Within DFT (PBEsol), Sr2CdGe2OS6 (P-421m) (remark: doubtful) is found to have a hole mass (harmonic mean over directions) of 1.183 m_e. Within DFT-LDA, BiRhBr6 (C2) (remark: doubtful) is found to have a hole mass (harmonic mean over directions) of 2.409 m_e. OsWMoTe₄ (P1̄, triclinic) was studied in PBEsol+U, where its hole mass (harmonic mean over directions) equals 0.492 m_e. Sb₆S₄Se₂Te₃ (Cm, monoclinic) was studied in HSE12s (remark: doubtful), where its hole mass (harmonic mean over directions) equals 0.472 m_e. In2Al3P2As3 (Imm2) was studied in TASK, where its hole mass (harmonic mean over directions) equals 0.317 m_e. ordered Cs₂Rb₂Zn₀.₅Hg₀.₅Bi₂ (C2/m, monoclinic) was studied in DFT (PBEsol) (remark: doubtful), where its hole mass (harmonic mean over directions) equals 1.084 m_e. Within r2SCAN meta-GGA, Ag6Cd2HgSn3S6Se6 (P1) (remark: doubtful: the gap is so narrow that the bands may be inverted) is found to have a hole mass (harmonic mean over directions) of 0.192 m_e. Within r2SCAN meta-GGA, ordered In₀.₆Al₀.₃Ga₀.₁P₀.₄As₀.₆ (Pm, monoclinic) is found to have a hole mass (harmonic mean over directions) of 0.170 m_e and an energy of mixing from In3Ga2P2As3 and In3Al2P2As3 in the R3m structure of -1.930 meV/atom.